First-principles data

R1 phase of Au3Zn | r2SCAN | elastic tensor component C11 170 GPa | elastic tensor component C12 122 GPa | elastic tensor component C13 133 GPa | elastic tensor component C33 187 GPa | elastic tensor component C44 45.0 GPa | elastic tensor component C66 28.2 GPa
monoclinic AuAl (space group P2_1/m, No. 11) | r2SCAN | elastic tensor component C11 210 GPa | elastic tensor component C12 113 GPa | elastic tensor component C13 92.1 GPa | elastic tensor component C22 113 GPa | elastic tensor component C23 101 GPa | elastic tensor component C33 191 GPa
triclinic CuTi3Sn2(PO4)6 (space group P1, No. 1) | r2SCAN+U | elastic tensor component C45 -18.0 GPa | elastic tensor component C46 13.6 GPa | elastic tensor component C56 1.9 GPa
half-Heusler TiPtGe (space group F-43m) | r2SCAN | elastic tensor component C11 227 GPa | elastic tensor component C12 138 GPa | elastic tensor component C44 88.8 GPa
monoclinic Ti(SeO3)2 (space group P2_1/c, No. 14) | r2SCAN | elastic tensor component C11 109 GPa | elastic tensor component C12 40.8 GPa | elastic tensor component C13 26.1 GPa | elastic tensor component C22 118 GPa | elastic tensor component C23 50.5 GPa | elastic tensor component C33 58.5 GPa
orthorhombic Sc3IrO7 (space group C222_1, No. 20) | r2SCAN (remark: elastically unstable) | elastic tensor component C11 232 GPa | elastic tensor component C12 81.3 GPa | elastic tensor component C13 137 GPa | elastic tensor component C22 342 GPa | elastic tensor component C23 117 GPa | elastic tensor component C33 340 GPa
α-CoI2 (space group P-3m1, No. 164) | r2SCAN+U+rVV10 | elastic tensor component C11 62.3 GPa | elastic tensor component C12 22.2 GPa | elastic tensor component C13 7.7 GPa | elastic tensor component C33 24.8 GPa | elastic tensor component C44 6.2 GPa | elastic tensor component C14 -1.0 GPa
YZrAu4Zn2 (space group P4/mmm) | r2SCAN | elastic tensor component C11 153 GPa | elastic tensor component C12 97.3 GPa | elastic tensor component C13 110 GPa | elastic tensor component C33 140 GPa | elastic tensor component C44 1.9 GPa | elastic tensor component C66 9.0 GPa
monoclinic TaNi2Se2S (space group P2_1/m, No. 11) | r2SCAN+rVV10 | elastic tensor component C46 21.9 GPa
monoclinic AlAs3O9 (space group Cc, No. 9) | r2SCAN | elastic tensor component C46 2.8 GPa
tetragonal BiCu2GaSe4 (space group I-42m, No. 121) | r2SCAN+rVV10 (remark: elastically unstable) | elastic tensor component C11 75.6 GPa | elastic tensor component C12 61.2 GPa | elastic tensor component C13 53.7 GPa | elastic tensor component C33 70.4 GPa | elastic tensor component C44 -3.8 GPa | elastic tensor component C66 6.9 GPa
monoclinic SrMgAl (space group C2/m, No. 12) | r2SCAN | elastic tensor component C46 5.4 GPa
rhombohedral Al3CrS6 (space group R3, No. 146) | r2SCAN | elastic tensor component C11 173 GPa | elastic tensor component C12 47.8 GPa | elastic tensor component C13 35.0 GPa | elastic tensor component C33 138 GPa | elastic tensor component C44 40.2 GPa | elastic tensor component C14 0.4 GPa
C7H6CuN5 (space group P21) | r2SCAN+rVV10 | elastic tensor component C11 38.6 GPa | elastic tensor component C12 15.0 GPa | elastic tensor component C13 26.5 GPa | elastic tensor component C22 58.0 GPa | elastic tensor component C23 13.7 GPa | elastic tensor component C33 45.9 GPa
orthorhombic ScNi4Ga (space group Cmmm, No. 65) | r2SCAN | elastic tensor component C11 265 GPa | elastic tensor component C12 117 GPa | elastic tensor component C13 106 GPa | elastic tensor component C22 281 GPa | elastic tensor component C23 99.8 GPa | elastic tensor component C33 323 GPa
monoclinic VO2F (space group Cc, No. 9) | r2SCAN | elastic tensor component C46 -29.2 GPa
Y6Bi3TeSe2 (space group C2/m) | r2SCAN+rVV10 | elastic tensor component C46 22.8 GPa
Ba3Ca3As2P4 (space group P-62m) | r2SCAN+rVV10 | elastic tensor component C11 75.1 GPa | elastic tensor component C12 30.6 GPa | elastic tensor component C13 31.4 GPa | elastic tensor component C33 88.0 GPa | elastic tensor component C44 30.0 GPa
tetragonal MgHf2 (space group I4/mmm, No. 139) | r2SCAN | elastic tensor component C11 186 GPa | elastic tensor component C12 5.1 GPa | elastic tensor component C13 40.4 GPa | elastic tensor component C33 111 GPa | elastic tensor component C44 59.2 GPa | elastic tensor component C66 17.3 GPa
monoclinic Mg6Se5S (space group C2/m, No. 12) | r2SCAN | elastic tensor component C44 46.6 GPa | elastic tensor component C55 46.7 GPa | elastic tensor component C66 48.2 GPa | elastic tensor component C15 2.4 GPa | elastic tensor component C25 -2.6 GPa | elastic tensor component C35 0.0 GPa
hexagonal Ca2YMg6 (space group P6/mmm, No. 191) | r2SCAN | elastic tensor component C11 74.1 GPa | elastic tensor component C12 19.4 GPa | elastic tensor component C13 15.9 GPa | elastic tensor component C33 47.0 GPa | elastic tensor component C44 14.7 GPa
trigonal SrIrTeO6 (space group P312, No. 149) | r2SCAN | elastic tensor component C11 227 GPa | elastic tensor component C12 121 GPa | elastic tensor component C13 60.1 GPa | elastic tensor component C33 109 GPa | elastic tensor component C44 42.3 GPa | elastic tensor component C15 -14.0 GPa
monoclinic Ni6Pt (space group C2/m, No. 12) | r2SCAN | elastic tensor component C11 286 GPa | elastic tensor component C12 172 GPa | elastic tensor component C13 159 GPa | elastic tensor component C22 363 GPa | elastic tensor component C23 122 GPa | elastic tensor component C33 369 GPa
Fe2Al9Si4O24 (space group C2/m) | r2SCAN+U | elastic tensor component C11 312 GPa | elastic tensor component C12 148 GPa | elastic tensor component C13 135 GPa | elastic tensor component C22 369 GPa | elastic tensor component C23 78.7 GPa | elastic tensor component C33 373 GPa